Crystal; Symmetry; Theory; Remark; net magnetization [Bohr magnetons per atom]
Sc2B3C2; Cmmm; r2SCAN; -; 0.00
YCuSi2; C2/m; r2SCAN; -; 0.00
Y2ScN3; P-3m1; B3LYP; -; 0.00
Fe2Ni9Sb; P4/mmm; r2SCAN; the magnetic order is undecided; 0.00
AgZn2GaS4; I-42m; r²SCAN+rVV10; -; 0.00
BaCdSbH; P4/nmm; r²SCAN+rVV10; -; 0.00
Co2VGe; Fm-3m; r2SCAN; -; 0.75
Zr6PdZn; Pm-3; r2SCAN; the magnetic order is undecided; 0.09
NpRu2Si2; I4/mmm; r2SCAN; -; 0.00
Li5MoBr8; Cmmm; r²SCAN+U; the magnetic order is undecided; 0.00
K2TeSe3; P2_1/c; r²SCAN+rVV10; -; 0.00
CeMg2Rh; Cmcm; r2SCAN; the magnetic order is undecided; 0.02
Ca4MnO5; R-3m; r2SCAN; -; 0.00
CuVO3; P-1; r²SCAN+U; -; 0.00
CsIn3Pb; Cmcm; r2SCAN; -; 0.00
NaGdTi2O6; Pmc2_1; r²SCAN+U; -; 0.00
Mg4CoNi2C5; P-1; r²SCAN+rVV10; -; 0.00
KTl2MoF6; Fm-3m; r²SCAN+U; the magnetic order is undecided; 0.30
BiFeO; P2/c; r²SCAN+rVV10; -; 0.00
FeTa3S6; P6_322; r²SCAN+rVV10; -; 0.00
SrMg2P2; P-3m1; r2SCAN; -; 0.00
Ba5Ga6O14; Cmc2_1; r²SCAN+rVV10; -; 0.00
Fe3B4; Immm; r2SCAN; -; 0.00
Ge5S6; R-3m; r²SCAN+D4; -; 0.00